Ni2 Pt1 Zn3 Zr3 (101̄0) (No. 189) (18.0 Å thick) was studied in HSE, where its calculated band gap Eg equals 0.0 eV.
Within HSE, Co4 Cu2 Pd1 Pt1 (No. 123) is found to have a calculated band gap Eg of 0.0 eV.
Cu1 Zr8 (1 0 0) (No. 139) (14.2 Å thick) was studied in GGA-PBEsol, where its calculated band gap Eg equals 0.0 eV.
Pd5 V2 (No. 15) was studied in HSE, where its calculated band gap Eg equals 0.0 eV.
Within r²SCAN, Ag2 Ba3 Sn2 (0 1 0) (No. 12) (9.9 Å thick) is found to have a calculated band gap Eg of 0.0 eV.
Within HSEsol, Ga1 In2 La3 Rh2 (No. 38) is found to have a calculated band gap Eg of 0.0 eV.
Within SOGGA, a (100) film of Al1 Cu8 (t_film ≈ 8 Å, surface ∥ parent {110}_cubic, outermost Cu → Ag) is found to have a calculated band gap Eg of 0.0 eV.
Within DFT-LDA, the (100) surface of Mg2AuGaSe4 (I-42m) (5.9 Å film) is found to have a calculated band gap Eg of 1.5 eV.
Ag7 Al1 (1 0 0) (No. 139) (4.0 Å thick) was studied in HSEsol, where its calculated band gap Eg equals 0.0 eV.
Within HSE, ordered Mg₀.₅Cd₀.₂₅Zn₀.₂₅O (0 1 0) (No. 8) (8.3 Å thick) is found to have a calculated band gap Eg of 3.1 eV.
Within HSE, Ga1 Ti1 Zn1 Zr1 (1 0 0) (No. 119) (4.1 Å thick) is found to have a calculated band gap Eg of 0.0 eV.
Within HSE06@PBE, orthorhombic KCNS is found to have a calculated band gap Eg of 5.1 eV.
A (100) film of Sb3 Sc2 Y1 (~8 Å thick ({110} of the parent cubic lattice)) was studied in HSE, where its calculated band gap Eg equals 0.0 eV.
Within HSE03, ZrSiTe (P4/nmm) is found to have a calculated band gap Eg of 0.0 eV.
Hf2NiAs (P21/m) was studied in HISS, where its calculated band gap Eg equals 0.0 eV.
Ag2 As1 Mn2 S6 (1 1 0) (No. 12) (15.2 Å thick) was studied in HSE (remark: not the ground state), where its calculated band gap Eg equals 0.0 eV.